compound & space group & method & average DOS within approximately ±0.2 eV of the Fermi level [states/eV per atom] & Hill shear modulus [GPa] & polycrystalline Young's modulus (Hill) [GPa] & C$_{11}$ [GPa] & C$_{12}$ [GPa] & C$_{13}$ [GPa] \\
\hline
BaCdAgGe2 & I-4m2 & GGA-PBEsol & 0.271 & 35.79 & 89.70 & 107.0 & 29.46 & 44.42 \\